DFT results

* Rh [Fm-3m], in compression along [111], other stresses relaxed: DFT-r2SCAN (remark: run without spin, though a magnetic state lies lower at the highest stress) Rh–Rh distance for the most elongated neighbor pair under 0% compressive strain 2.687 Å, Rh–Rh distance for the most elongated neighbor pair under 0.8% compressive strain 2.692 Å, Rh–Rh distance for the most elongated neighbor pair under 2% compressive strain 2.700 Å, Rh–Rh distance for the most elongated neighbor pair under 4% compressive strain 2.714 Å, Rh–Rh distance for the most elongated neighbor pair under 6% compressive strain 2.731 Å, Rh–Rh distance for the most elongated neighbor pair under 8% compressive strain 2.751 Å